First-principles data

Q: What does r2SCAN give for Ta₂Ni₃Al in P6₃/mmc?
A: The unscreened free-carrier plasma energy ħω_p is 3.31 eV, the minimum Drude plasma frequency over polarization directions is 3.07 eV, the energy of the lowest plasmon mode is 8.75 eV, the percentage of solar radiation absorbed by an opaque slab is 39 %, the light transmittance τv of a 10 nm layer is 18 % and the spectral extent of optical hyperbolicity is 0.00 eV.

Task: estimate the r2SCAN result for Cu₄HfS₄ in I4̄2m.
Answer: ab-plane effective electron mass 0.39 mₑ and c-axis electron effective mass 8.9 mₑ